Within r2SCAN with HSE06 band edges, an antimony self-interstitial in Bi3SbO7 (P-1, #2) is found to have a transition level above valence band (+3/+1) of 2.43 eV and a transition level below conduction band (+3/+1) of 1.10 eV.
A calcium vacancy defect in Ca3SbBO3 (P63/mmc, #194) (site 4f at 1/3 2/3 0.61) was studied in HSE06 (remark: further charges may be stable), where its transition level above valence band (-1/-2) equals 0.71 eV and its transition level below conduction band (-1/-2) equals 2.19 eV.
In on Cd's site in CdS (P63mc) (site 2a at 0 0 0) was studied in HSE06, where its transition level above valence band (+1/0) equals 2.16 eV and its transition level below conduction band (+1/0) equals 0.03 eV.
Within HSE06, a defect pair of yttrium-site germanium and yttrium-site hafnium in cubic Y2O3 is found to have a transition level above valence band (+2/0) of 3.31 eV, a transition level below conduction band (+2/0) of 2.35 eV, a transition level above valence band (0/-1) of 4.80 eV, a transition level below conduction band (0/-1) of 0.86 eV, a transition level above valence band (-1/-2) of 5.08 eV and a transition level below conduction band (-1/-2) of 0.58 eV.